DFT results

L12 Ni3Fe | DFT (LDA) | magnetization M 1.2 μ_B/atom; vs experimental value: saturation moment per atom = 1.22 μB (single crystal, 300 K, atomically ordered, volume magnetization)
FeCoPd (I4mm) | AM05 | magnetization M 1.6 μ_B/atom
bcc Fe (Im-3m), (001) surface, 5.7 Å film | DFT (LDA) | magnetization M 2.7 μ_B/atom
tetragonal Fe2B(101) surface, 4.8 Å slab | DFT-PBEsol | magnetization M 1.4 μ_B/atom